Computed values

At the rev-vdW-DF2 level, CCHCHCHO(a) → CCHCCHO(a) + H(a) on the Mo(321) facet (remark: this method missed its lab check) shows a barrier height from the adsorbed reactant to the transition state of 0.53 eV.
At the optB88-vdW on rev-vdW-DF2 geometries level, an ordered monolayer of the phosphonic acid C11H25O3P (R-PO(OH)2 → RPO3H* + ½ H2, R = undecyl) on bare Cu(111) substrate (grafting density 4.55 molecules/nm², 1 per simulation cell) (remark: not checked against measurements) shows an energy change per molecule on reaction of the gas with the uncoated surface (negative if energy is released) of -2.67 eV.
According to harmonic transition-state theory on rev-vdW-DF2, CH3C* dissociation into CH3* and C* on the Al-terminated RuAl(100) surface (remark: this method missed its lab check on barriers) has a decadic logarithm of the forward rate coefficient in s⁻¹ at 200 °C of 0.8, a decadic logarithm of the forward rate coefficient in s⁻¹ at 300 °C of 3.1, a decadic logarithm of the forward rate coefficient in s⁻¹ at 400 °C of 4.7 and a log10 of the reverse rate constant in s⁻¹ at 300 °C, per site at unit coverages of 1.0.
According to LDA, tetragonal (P42/nmc) ZrO2 with uncompensated vacancies on 1.56% of the O sites (clamped to the polar phase's (001) plane at -2% biaxial strain, in its own lowest orientation, Zr32O63 cell) (remark: not checked against measurements) has a shortest edge length of the pseudo-cubic unit cell of 4.916 Å, an intermediate pseudocubic lattice parameter of 5.062 Å and a longest pseudocubic axis of 5.108 Å.
At the PBEsol + defect scattering theory level, Cu on Ru's site in RuSi (Pm-3m) (remark: not checked against measurements) shows a dρ_0/dc (c → 0) of 2.30 μΩ cm per at.%.
According to PBE0-D3(BJ) on r2SCAN+rVV10 geometries, the reaction Si-C + NH3 → Si-NH2 + H-C of one molecule with one Si-C bond in amorphous SiOCN containing 11 atomic percent hydrogen (modeled as Si40O40N18C10H14) (Si–C scission at a site chosen as representative, 1.88 Å bond, target Si bound to 2 O, 1 N and 1 C, leaving-group C to 2 H and 2 Si at 106°, 106° and 129° to the cleaved bond) (remark: barely checked against measurements; the glass is a bond-switching model; probably about 0.2 eV too low, to judge by coupled cluster on molecules) has a transition state energy ETS (referenced to the free gas and pristine glass) of 2.14 eV and an activation energy relative to the molecule's lowest-energy state next to the bond of 2.15 eV.
According to harmonic transition-state theory on RPBE//rev-vdW-DF2, AlFI3(ads) → AlI3(ads) + F(ads) on Al-terminated γ-TiAl(110) (remark: the path may rise further; only an estimate, as no saddle converged; a reactant or product has no intact minimum; further bonds break past the saddle) has a decadic logarithm of the forward rate coefficient in s⁻¹ at 200 °C of 1.7, a decadic logarithm of the forward rate coefficient in s⁻¹ at 300 °C of 3.6 and a decadic logarithm of the forward rate coefficient in s⁻¹ at 400 °C of 5.0.
At the a collision-limit estimate on r2SCAN-D4//PBE0-D3(BJ) level, the gas-phase reaction SiCl3(NHEt) → SiCl3 + NHEt (remark: not checked against measurements) shows an upper bound on log10(k∞/s⁻¹) at 200 °C of -24.9, an upper bound on log10(k∞/s⁻¹) at 300 °C of -17.1 and an upper bound on log10(k∞/s⁻¹) at 400 °C of -11.7.